| compound | space group | case | theory | remark | result |
|---|---|---|---|---|---|
| VMo2P3 | R32 | - | LAK | doubtful: it includes the strain energy of another functional's geometry | MoP–VP mixing energy (P-6m2 endmembers as reference) -3.501 meV atom⁻¹ |
| BaLuCuSe3 | Cmcm | - | SG4 | without LO-TO splitting | highest-frequency Γ mode without LO–TO splitting 192 cm⁻¹ |
| La2Co5PtAl4 | Cmmm | - | r2SCAN meta-GGA | doubtful | Hill-averaged shear modulus G_H 41.06 GPa; E_VRH 101.3 GPa; maximum zone-centre vibrational frequency of the computational cell 391.2 cm⁻¹; isotropic Poisson ratio (VRH) 0.234; longitudinal sound velocity v_l (polycrystalline) 3.963 km s⁻¹; aggregate shear-wave velocity V_S 2.336 km s⁻¹ |
| Ti2Co3Al | R-3m | lattice fixed to that of Sc2Co3Al | HSE06 hybrid DFT | doubtful: it relaxed to a cell whose proportions differ from the given one's by over 8% | lowest zone-centre optic mode frequency (negative when imaginary) -47.23 cm⁻¹ |
| SrZnO2 (strontium zinc oxide) | R-3m | under biaxial strain of -2% in the (10-10) plane | r2SCAN meta-GGA | - | ΔE vs. the undeformed cell 6.739 meV atom⁻¹; mean in-plane stress σ_∥ (positive = tensile) -2.899 GPa |
| Ti2Ru2C3 | C2/m | - | MACE-MPA-0 (machine-learned potential) | - | lowest zone-centre optic mode frequency (negative when imaginary) 137.6 cm⁻¹ |
| AsNbO4 | I41/a | - | r2SCAN meta-GGA | - | hole effective mass (harmonic mean over directions) 0.997 m₀ |
| HfZrTiTe6 | P3m1 | - | rVV10 | - | electronic DOS in a window of about ±0.2 eV centered on the Fermi energy 0.414 states/eV per atom; Hill-averaged shear modulus G_H 19.46 GPa; E_VRH 48.30 GPa; C11 71.52 GPa; C12 16.63 GPa; C13 16.30 GPa |
| Pd3SeS5 | R3 | - | r²SCAN+D3(BJ) | - | electronic DOS in a window of about ±0.2 eV centered on the Fermi energy 0.290 states/eV per atom |
| Sn4Se3S | Cm | - | DFT (PBEsol) | - | a-axis lattice constant 15.78 Å; unit-cell edge length b 3.859 Å; c-axis length 11.29 Å; mass density 4.994 g/cm³; average nearest-neighbor distance 2.674 Å; lattice angle β of the conventional cell 134.0 deg |
| Sn3GeS8 | C2 | - | DFT (PBEsol) | - | ε(0) 10 |
| CaMg2Ag2 | I4/mmm | +1% biaxial strain in the (100) plane | r2SCAN meta-GGA | - | electronic DOS in a window of about ±0.2 eV centered on the Fermi energy 0.468 states/eV per atom |
| Bi2TeO6 | Ccce | - | DFT (PBEsol) | - | average electron effective mass 0.53 m₀ |
| B2 AuMg | Pm-3m | - | OFR2 | - | enthalpy of formation -0.6 eV per atom |
| As4Te4SeS | P2/m | - | r²SCAN+D3(BJ) | - | volume per atom 26 Å³ per atom |
| In4Al2PSb5 | P3m1 | - | DFT (PBEsol) | - | volume per atom 31 Å³ per atom |
| TaNi4 | I4/m | - | DFT (PBEsol) | - | lowest zone-centre optic mode frequency (negative when imaginary) 167.9 cm⁻¹ |
| Ag4SrAs2 | R-3m | - | MS-B86bl | - | electronic DOS in a window of about ±0.2 eV centered on the Fermi energy 0.110 states/eV per atom |
| Ga2AlN2P | Imm2 | - | HSE06 hybrid DFT | - | computed electronic band gap 1.1 eV |
| BaMn2PAs | I4mm | - | WC | - | magnetic moment 0.6 μB/atom |
| ordered Hg0.2Zn0.8S | I-4 | under biaxial strain of +1.6% in the (001) plane | DFT (PBEsol) | - | volume per atom 20 Å³ per atom |
| ZnCdInPN4 | Pc | - | WC | - | average electron effective mass 0.22 m₀ |
| Y2ZrCu3 | P-3m1 | - | HSE06 hybrid DFT | - | computed electronic band gap 0.0 eV |
| NiSi | Pmmn | +3% shear strain between [010] and [100] | HSE06 hybrid DFT | - | electronic DOS in a window of about ±0.2 eV centered on the Fermi energy 0.204 states/eV per atom; average electron speed at the Fermi level 7.369 10⁵ m/s; ΔE vs. the undeformed cell 4.083 meV atom⁻¹; tangential stress 3.976 GPa |